| compound | symmetry | case | functional | result |
|---|---|---|---|---|
| TiMoN2 | No. 194 | at 12 GPa | DFT-PBEsol | volume change -3.333 % |
| Nb2CN | No. 65 | +1.5% shear deformation between [010] and [001] | DFT-PBEsol | DOS within ~0.4 eV of EF 0.397 states/eV per atom; energy relative to the unstrained structure 1.084 meV/atom; τ 2.098 GPa |
| SnGeSi2O8 | No. 5 | (001) biaxial strain, ε = -1.5% | DFT (LDA) | calculated minimum direct band gap 3.161 eV |
| LiGdSe2 | No. 166 | - | hybrid DFT (HSE06) | maximum atom-resolved spin moment 7.003 Bohr magnetons |